PBEsol ΔSCF on HSE06 geometries gives a Hf atom (bonded to 6 O at 2.06 to 2.33 Å and 1 Si at 2.86 Å; 2.0 Å from the defect's centre; 0.9 Å into the monoclinic HfO2 from the interface) at an O vacancy (charge -1; spin moment 1 μB; 0.6 Å into the amorphous SiO2 from the interface) in a stack of m-HfO2(001) on a-SiO2 (remark: atoms' shifts narrowly missed their lab check; one small model of the interface; the frozen core made Hf's shifts 21% too large in test molecules) an initial-state component of the Hf 4f CLS vs. the mean line in the interior of pristine m-HfO2 of -0.55 eV and a final-state (screening) contribution to the Hf 4f binding-energy shift with respect to the mean peak position inside the monoclinic HfO2 without the defect of -0.45 eV.